formula & symmetry & method & elastic constant C33 [GPa] & elastic constant C44 [GPa] & Poisson's ratio (Hill average) & longitudinal speed of sound in a polycrystal [km/s] & transverse speed of sound in a polycrystal [km/s] & elastic Debye temperature [K] \\
\hline
SrZnO2 (strontium zinc oxide) & P3121 & DFT (r2SCAN) & 137.2 & 35.16 & 0.355 & 5.378 & 2.549 & 344.8 \\